{"formula": "the gas-phase ion-pair formation e⁻ + RhCl2Br → RhCl2⁺ + Br⁻ + e⁻", "xc": "PBE0-D3(BJ)//ωB97X-D3(BJ)", "remark": "not checked against measurements; a ground state's spin is unsure", "reaction threshold energy from thermochemistry at 0 K [eV]": 8.32}
{"formula": "Br-covered Si(001)-2×1", "case": "reaction H2(g) + Br* → H* + HBr(g) (exchange with a surface group; the two bonds swap partners) at a surface Si atom, 2.36 nm² cell", "xc": "rev-vdW-DF2//r2SCAN+rVV10", "remark": "not checked against measurements", "adsorption energy before reaction (negative if bound) [eV]": -0.04, "ΔE_rxn from the separated reactants to the separated products [eV]": 0.76, "energy of reaction from isolated reactants to adsorbed products, before any product desorbs [eV]": 0.60, "desorption energy E_des (gaseous product) [eV]": 0.16}